With rev-vdW-DF2//r²SCAN+rVV10, we obtain for the etch step *Mg + *OH + HF(g) + H2O(g) → *Mg-F + H2O(g) + H2O(g) (HF turning OH into H2O, with H2O as the proton's relay) on MgO(111) after hydroxylation, with a bridging OH density of 13.1 nm⁻² (A_cell = 0.91 nm²) (remark: not checked against measurements) a co-adsorption energy of both molecules before reaction (negative if bound) of -1.21 eV and a reaction energy (from the separated reactants to the separated products) of -0.92 eV.
Calculations on the reactant complex of the gas-phase protolysis WHCp2(OH) + H2O → WCp2(OH)2 + H2 (singlet state) with r²SCAN-D4//ωB97X-D3(BJ) (remark: not checked against measurements) yield an enthalpy at 298 K relative to the separated reactants of -42.2 kJ/mol.
With HSE06, we obtain for a V_N–H complex near the Si3N4/polar GaN interface (Ga-face GaN(0001)/Si3N4, interface no. 1, 1.4 Å on the GaN side) (remark: one site in one model; the passivant doesn't stay bonded at the defect; the defect moves or rebonds away from this site; its depth differs with its charge; not checked against measurements) a binding energy (positive if bound) relative to a free H atom (charge +1 before and after) of 2.44 eV and a binding energy (positive if bound) relative to a free H atom (charge 0 before and after) of 3.28 eV.
With r²SCAN+rVV10//rev-vdW-DF2, we obtain for the bond scission of adsorbed CH3CHCH2 that gives CH3CHCH* and H* on iridium (100) (remark: the same calculation in rev-vdW-DF2 missed its lab check) an activation barrier from the adsorbed reactant of 0.27 eV and an energy of the transition state relative to the gas-phase reactant of -1.69 eV.
With harmonic transition-state theory on RPBE//rev-vdW-DF2, we obtain for the reaction Rh(EtCp)(chd)* → Rh(cyclo[CH2CHCHCHCHCH])(EtCp)* + H* on Rh(111) precovered with 1.3 (EtCp) per nm² (1.57 nm² cell, chd: 1,3-cyclohexadiene) (remark: may be too fast, as any rise to the separated fragments isn't counted; the reactant is unbound in this method, so this means little) a log10 of the forward rate constant in s⁻¹ (200 °C) of 6.8, a log10 of the forward rate constant in s⁻¹ (300 °C) of 7.8 and a log10 of the forward rate constant in s⁻¹ (400 °C) of 8.5.
With rev-vdW-DF2, we obtain for CHCCH adsorbed on Hf/N-terminated HfN(100) (remark: this method missed its lab check) a formation energy (against CH4(g) and H2(g)) of 3.89 eV.
With ωB97M-V/SMD//B3LYP-D4, we obtain for the aqueous cleavage of the Si-H bond of SiH2(NH2)-H (a cluster model of hydrogen-rich nitride or polysilazane) by HF (3 additional explicit water molecules, 1 M etchant, associative mechanism) (remark: this method missed its lab check) a Gibbs energy of the reactant complex relative to the separated reactants (25 °C) of 10.6 kJ/mol, a Gibbs energy of the first transition state relative to the separated reactants (Si-F forms, 25 °C) of 23.1 kJ/mol, a Gibbs energy of the first intermediate relative to the separated reactants (adduct, 25 °C) of -47.8 kJ/mol, a Gibbs energy of the second transition state relative to the separated reactants (Si-O forms, 25 °C) of 0.2 kJ/mol, a Gibbs energy of the second intermediate relative to the separated reactants (adduct, 25 °C) of -3.0 kJ/mol and a Gibbs energy of the third transition state relative to the separated reactants (Si-H breaks and 3 H transfers, 25 °C) of 55.0 kJ/mol.
Calculations on a defect pair of a vacant N site and C substituting for N in β-silicon nitride (first N site 3-coordinate by Si, mean 1.74 Å, second N site 3-coordinate by Si, mean 1.74 Å, spin-only moments 0 μB (charge -2) and 1 μB (charge -3)) with DD-r²SCAN (remark: the pair isn't bound at some charges) yield a mass-weighted displacement ΔQ between the charge states (-2/-3) of 1.47 amu^½ Å and a largest displacement of an atom between the charge states (-2/-3) of 0.17 Å.
Calculations on Zr-doped 2H-MoS2 (P63/mmc) with 4.17% of Mo sites substituted (7.7×10²⁰ cm⁻³) (ordered uncharged dopants in a bulk layered crystal, r2SCAN+rVV10-optimized lattice of the undoped material, spin-orbit effects ignored) with TASK on r²SCAN+rVV10 geometries (remark: not checked against measurements; its carriers just fill a band of the ordered array, and might be free in a random alloy) yield a shift on doping of the lowest level into which the conduction band edge splits of -0.042 eV, a spectral weight of the lowest level into which the conduction band edge splits of 21 %, a shift on doping of the second-lowest level into which the conduction band edge splits of 0.051 eV and a spectral weight of the second-lowest level into which the conduction band edge splits of 71 %.
With optB88-vdW//rev-vdW-DF2, we obtain for Ni(CH3C(CH2)CH3)Cl adsorbed on Al-terminated NiAl(100) (remark: the same calculation in rev-vdW-DF2 missed its lab check; a bond is so stretched that an adsorbate may be little more than its pieces) a formation energy (against Ni(s), CH4(g), HCl(g) and H2(g)) of -0.48 eV.
Calculations on diffusion of subsurface B toward the Ni/Si-terminated NiSi(010) surface (axes b < a < c, 1.7 B atoms/nm², from its most stable site 2.15 to 4.3 Å deep to that up to 2.15 Å deep) with r²SCAN+rVV10 on rescaled rev-vdW-DF2 geometries (remark: not checked against measurements; the saddle leads to a state with a displaced host atom; not the effective barrier, as the route passes a lower minimum that would trap the atom) yield an energy of the saddle point relative to the starting site (without zero-point energy) of 0.31 eV.
With transition-state theory on PBEsol with r²SCAN+rVV10's prefactor, we obtain for a single O adatom on bare InAs(110) (remark: the same calculation in r2SCAN+rVV10 missed its lab check on barriers; the saddle lies beneath the surface) a rate per path of hopping in the second easiest direction (25 °C) of 3.6e-14 s⁻¹, a rate per path of hopping in the second easiest direction (100 °C) of 7e-09 s⁻¹, a rate per path of hopping in the second easiest direction (250 °C) of 0.0076 s⁻¹ and a rate per path of hopping in the second easiest direction (400 °C) of 17 s⁻¹.
With DD-PBE0 on HSE06 geometries, we obtain for a defect pair of P substituting for C and Mg substituting for Si in 4H-silicon carbide (P6_3mc) (4H polytype, charge 0, spin 1/2, on the quasi-cubic site of C and the quasi-cubic site of Si, about Cs symmetry, nucleus: Si with 3 C at 1.86 to 1.88 Å and 1 P at 2.15 Å, 5.21 Å from the atom with the most spin) a net spin on the atom (in its Voronoi cell) of 0.012 electrons.
With HSE06 ΔSCF on r²SCAN+rVV10 geometries, we obtain for a Si atom (in Cl5Si2; bonded to 3 Cl and Si) of the adsorbed product of the step O-H* + Si2Cl6 → O-Si(SiCl3)Cl2* + HCl (SiCl3 = trichlorosilyl) on non-crystalline Al2O3 carrying 7.2 OH per nm² of surface (surface coverage 0.90 nm⁻²) (remark: its lab check passed, but had no case like this; one small patch, and a learned potential made the glass; the surface is metastable, as it has a lower form; the product may have lower forms) a core-level Si 2p3/2 binding energy (from the vacuum level of the adsorbate-free surface, calibrated to one measured line) of 108.10 eV.
Calculations on the reaction NbF5* → NbF4* + F* on Si-terminated NbSi2(10-12) precovered with 7.8 Cl per nm² (1.53 nm² cell) with RPBE//rev-vdW-DF2 (remark: the surface itself rearranges; the layer rearranges into a lower form than its reference; the layer has a lower arrangement that the search missed; counts from the reactant's rearranged layer; the reactant is unbound in this method, so this means little) yield an activation barrier from the adsorbed reactant of 1.00 eV.
Calculations on Co substituting for Zn in rhombohedral indium gallium zinc oxide (R3m) (ordered host, defect charge +1, spin moment 4 μ_B per defect, carrier scattering of phonons omitted, defect density 1E20/cm³, direction-averaged) with HSE06 (partly with r²SCAN force constants) + T-matrix and Boltzmann transport (remark: the same calculation in r2SCAN missed its lab check on dopants that give free carriers; the defect's scattering is probably a little low; leaves out scattering by the defect's spin or reorientation; the change in the bonds probably reaches beyond the atoms calculated; the real, disordered material conducts heat much less well) yield a lattice thermal conductivity at 300 K (with only the defect's force-constant change) of 22.3 W/(m K).
Calculations on a Si dangling bond back-bonded to three O atoms near the interface of SiO2 on Si0.5Ge0.5(001) strained to Si (3.6 Å into the amorphous SiO2 from interface 2, total charge 0, reaction: Si-Cl + H2O → Si-OH + HCl) with HSE06 (remark: one path at one site in one model; the reactants have a lower arrangement; not checked against measurements) yield an energy of the initial state relative to the neutral passivated site alone and H2O in the gas of 0.11 eV.
Calculations on the reaction Ga(CH3)2* + H* → GaCH3* + CH4(g) (elimination from an adsorbed fragment; the group's CH3 leaves with the other site's H, and its Ga atom bonds to that site) at neighbouring atoms of two dimers in one row (Si-Ga(CH3)2 and Si-H) on otherwise H-terminated Si(001)-(2×1) (A_cell = 2.36 nm²) with transition-state theory on HSE06-D3(BJ)//r²SCAN+rVV10 with a ωB97M-V cluster correction (remark: not checked against measurements) yield a log10 of the rate constant of crossing the barrier in s⁻¹ (400 °C) of -4.0, a log10 of the rate constant of crossing the barrier in s⁻¹ (600 °C) of -0.3, a log10 of the rate constant of crossing the barrier in s⁻¹ (800 °C) of 2.1 and a log10 of the rate constant of crossing the barrier in s⁻¹ (1000 °C) of 3.7.
With PBE0-D3(BJ)//ωB97X-D3(BJ), we obtain for the reactant complex of the gas-phase protolysis TaH2Cp2I + HI → TaHCp2I2 + H2 (singlet state) (remark: not checked against measurements) an enthalpy at 298 K relative to the separated reactants of -35.5 kJ/mol.
With HSE06 on r²SCAN geometries, we obtain for an In atom (bonded to 6 O at 2.10 to 2.35 Å) in In2O3 (amorphous) (undefected host, quenched structure no. 6) (remark: such values missed their lab check, which had only other elements; a learned potential made the glass) a quadrupole coupling C_Q of ¹¹⁵In of 183 MHz.
Calculations on a Ga vacancy with added H near the interface of SiO2 on the polar faces of GaN (Ga-face GaN(0001)/SiO2, interface no. 1, 3.3 Å on the GaN side) with r²SCAN (remark: one site in one model; a broken-symmetry spin state; not checked against measurements) yield a binding energy (positive if bound) relative to a free H atom (charge +1 before and after) of 4.74 eV.
Calculations on the reaction Mo2N(s) + MoBr4(g) → 2 MoBr2(s) + MoN(s) with rev-vdW-DF2 (remark: this method missed its lab check, putting depositions too far uphill) yield an electronic reaction energy of -2.63 eV, a reaction free energy with each gas at 1 bar (200 °C) of -1.35 eV, a reaction free energy with each gas at 1 bar (300 °C) of -1.10 eV and a reaction free energy with each gas at 1 bar (400 °C) of -0.85 eV.
With rev-vdW-DF2, we obtain for the band of the Ge-H stretch of GeH bonded to three Ge (the higher in wavenumber of 2 such; 2 modes per cell) at the reacting site after the step Ge-H* + SiMe3(NMe2) → Ge-SiMe3* + HNMe2 on hydrogen-terminated germanium (111) with one hydrogen atom on every surface atom (1.2 nm² per periodic cell) (remark: the product may have lower forms) a harmonic wavenumber (intensity-weighted mean) of 1973 cm-1.
Calculations on the product complex of the gas-phase oxygen transfer IrCl(CO)2 + N2O → IrOCl(CO)2 + N2 (singlet) with PBE0-D3(BJ)//ωB97X-D3(BJ) (remark: not checked against measurements; strong spin-orbit coupling is left out) yield an enthalpy at 298 K relative to the separated reactants of -34.9 kJ/mol.
Calculations on Co substituting for Al in rhombohedral perovskite lanthanum aluminate (charge 0, atom: Al with 6 O at 1.89 to 1.91 Å, 3.8 Å from the defect) with r²SCAN ΔSCF (remark: such values missed their lab check, which had only other elements) yield a core-level Al 2p binding-energy shift (relative to the perfect crystal) of 0.03 eV, an initial-state part of the Al 2p shift (relative to the perfect crystal) of 0.06 eV and a final-state (screening) part of the Al 2p shift (relative to the perfect crystal) of -0.03 eV.
With r²SCAN, we obtain for dissolved Pt in hexagonal osmium (P6_3/mmc) (remark: this method missed its lab check on differences between solutes) an equilibrium activation energy of diffusion by vacancies, from its most stable site of 6.09 eV.
Calculations on Ti on Al's site next to Zr on Al's site in wurtzite AlN (P63mc) (charge 0, spin 1, about Cs symmetry, nucleus: N with 3 Al at 1.88 to 1.92 Å, 1 Ti at 2.04 Å and 1 Zr at 2.70 Å, 2.04 Å from the atom with the most spin) with r²SCAN on HSE06 geometries (remark: the ground state is unsure; in a test radical the isotropic part was over 25% off the all-electron value) yield an isotropic ¹⁴N hyperfine coupling a of -0.55 MHz and an axial ¹⁴N hyperfine coupling b (A∥ = a + 2b) of -0.56 MHz.
Calculations on Pd substituting for Ga in cubic gallium phosphide (global-minimum configuration found for each charge state) with r²SCAN (remark: the spin is unsure; not checked against measurements) yield a transition level above valence band (-1/-2) of 1.20 eV, a pressure coefficient of the transition level's height above the valence band (-1/-2) of 4 meV/GPa and a pressure coefficient of the transition level's depth below the conduction band (-1/-2) of -23 meV/GPa.
Calculations on a Ga atom (bonded to 4 O; 3.57 Å from the defect) at an O vacancy (charge +2; the missing O was bonded to 1 In and 2 Ga; nearest metals Ga at 2.1 Å, Ga at 2.3 Å, In at 3.2 Å, In at 3.4 Å and Ga at 3.5 Å) in amorphous In-Ga-Zn oxide (In:Ga:Zn = 1:2:1) with LAK on r²SCAN geometries (remark: such values missed their lab check; a learned potential made the glass; the structure isn't a minimum in HSE06; includes a lasting rearrangement of the glass) yield a quadrupole coupling C_Q of ⁷¹Ga of -9.4 MHz.
With r²SCAN, we obtain for an O atom (bonded to 3 In; 3.00 Å from the defect) at an O vacancy holding one H (charge -1; as H on metal; the missing O was bonded to 3 In; nearest metals In at 1.8 Å, In at 2.1 Å, In at 2.4 Å, In at 3.4 Å and In at 3.6 Å) in amorphous InZnO_x (In/Zn = 5/1) (remark: such values missed their lab check; a learned potential made the glass; it may ionize in a larger cell; metals trap two of the electrons, and in HSE06 such forms are almost never as stable as charge +1) a quadrupole coupling C_Q of ¹⁷O of 4.86 MHz and a field-gradient asymmetry η of 0.64.
With PBEsol ΔSCF on r²SCAN+rVV10 geometries, we obtain for a C atom (in C12H29N3Ta; bonded to 3 H and C; one of 7 alike) of the adsorbed product of the step Ta(NtBu)(NEt2)3 → Ta(NtBu)(NEt2)2* + NEt2* on clean TiN(100) (surface coverage 0.86 nm⁻²) (remark: its lab check passed, but had no case like this; the product may have lower forms; the hole is probably overscreened in this small cell) a core-level C 1s binding energy (from the Fermi level, calibrated to one measured line) of 285.64 eV.
Calculations on Li-Y codoped zincblende ZnO with 4.17% and 4.17% of the cations replaced, respectively (relaxed lattice parameters and positions (zero stress), one Zn44Li2Y2O48 SQS, no configurational averaging) with HSE06 on r²SCAN+rVV10 geometries (remark: not checked against measurements) yield a highest filled level relative to the wurtzite phase's (aligned at the anions) of 0.12 eV and a lowest empty level relative to the wurtzite phase's (aligned at the anions) of -0.15 eV.